DFT results

optB88-vdW run on monoclinic barium gallate (BaGa2O4) (No. 9), substitutional aluminum impurity at the gallium site (Al_Ga) (site 1 of 2), 1 in 8 (remark: doubtful: it includes the strain energy of another functional's geometry) finished: substitution energy E_sub = -3.02 eV
SevenNet-0 (machine-learned potential) run on 4H(b)-tantalum(IV) selenide, substitutional gallium impurity at the tantalum site (Ga_Ta) (site 2 of 2), 1 in 12 (remark: doubtful: it includes the strain energy of another functional's geometry) finished: substitution energy E_sub = 1.52 eV
HSE run on monoclinic In2GaP2As (No. 8), substitutional antimony impurity at the phosphorus site (Sb_P) (site 2 of 4), 1 in 12 (remark: doubtful: it includes the strain energy of another functional's geometry) finished: substitution energy E_sub = 0.71 eV
LDA run on C15 NbCo2 (Fd-3m), Pb substituting for Co, 1 in 16 (remark: doubtful: it includes the strain energy of another functional's geometry) finished: substitution energy E_sub = 2.31 eV
PET-MAD-S 1.6 (machine-learned potential) run on B2 ruthenium monoaluminide (No. 221), substitutional lutetium impurity at the ruthenium site (Lu_Ru), 1 in 16 finished: substitution energy E_sub = 0.61 eV
HSE run on monoclinic CdHg2SeTe2 (No. 5), substitutional indium impurity at the cadmium site (In_Cd), 1 in 4 (remark: doubtful: it includes the strain energy of another functional's geometry) finished: substitution energy E_sub = 0.74 eV
MACE-MPA-0 (machine-learned potential) run on AlB2-type vanadium diboride, substitutional nitrogen impurity at the boron site (N_B), 1 in 16 finished: substitution energy E_sub = 1.84 eV
MACE-MPA-0 (machine-learned potential) run on tetragonal Ti2In3 (No. 83), substitutional zirconium impurity at the titanium site (Zr_Ti), 1 in 12 finished: substitution energy E_sub = -0.41 eV
HSE run on MgAu5Al (P4/mmm), Ag substituting for Au (12-fold site), 1 in 20 finished: substitution energy E_sub = 0.21 eV
GGA-PBEsol run on fluorite-type PtSn2 (No. 225), substitutional gallium impurity at the platinum site (Ga_Pt), 1 in 8 (remark: doubtful) finished: substitution energy E_sub = 2.00 eV
GGA-PBEsol run on rock-salt magnesium selenide (No. 225), substitutional lutetium impurity at the magnesium site (Lu_Mg), 1 in 27 (remark: doubtful) finished: substitution energy E_sub = -0.55 eV
GGA-PBEsol run on Al8As5Sb3 (P1), Te substituting for Sb (site 3 of 3), 1 in 6 finished: substitution energy E_sub = 0.27 eV
HSE run on monoclinic Au3Ag2Sn2 (No. 12), substitutional magnesium impurity at the silver site (Mg_Ag), 1 in 8 (remark: doubtful: it includes the strain energy of another functional's geometry) finished: substitution energy E_sub = -1.04 eV
r2SCAN-L run on Mo2GaC MAX phase, substitutional bismuth impurity at the molybdenum site (Bi_Mo), 1 in 16 (remark: doubtful: it includes the strain energy of another functional's geometry) finished: substitution energy E_sub = 4.22 eV
r²SCAN run on Ag3In (C2/m), Pb substituting for In, 1 in 8 finished: substitution energy E_sub = 0.67 eV
GGA-PBEsol run on cubic TiTaMoRu (No. 216), substitutional tungsten impurity at the molybdenum site (W_Mo), 1 in 8 finished: substitution energy E_sub = 0.37 eV